formula  space group  case  functional  remark  result
amorphous InGaZnO4  -  In atom (bonded to 5 O at 2.01 to 2.36 Å), defect-free, quenched sample 4  LAK on r2SCAN geometries  such values missed their lab check, which had only other elements; a learned potential made the glass  QCC C_Q for In-115 -249 MHz
HfH(CH₃O)₃···CH₃OSiH₂SiH₃ product complex formed by gas-phase ligand exchange between Hf(CH₃O)₄ and Si₂H₆  -  S = 0  r2SCAN-D4//ωB97X-D3(BJ)  not checked against measurements  298 K enthalpy referenced to the isolated reactants 23.8 kJ/mol
Al₄Ca  #139  Cl substituting for Al in an off-center position, Al(4d) site  PBEsol  not checked against measurements  relative formation energy of Cl (most stable site = 0) under extreme Al-rich conditions, at which a native defect forms at no energy cost 0.87 eV; relative formation energy of Cl (most stable site = 0) under extreme Ca-rich conditions, at which a native defect forms at no energy cost 0.13 eV; E_f − E_f,min for Cl sites at mid-range chemical potentials 0.13 eV
MoSi2  I4/mmm  free-standing 1.17 nm thick (001) film, 9 atomic layers, both faces Si-terminated and cut 1.29 Å above the next Mo layer  RPBE on rescaled r2SCAN geometries  this method missed its lab check on elements' work functions  workfunction ϕ 4.38 eV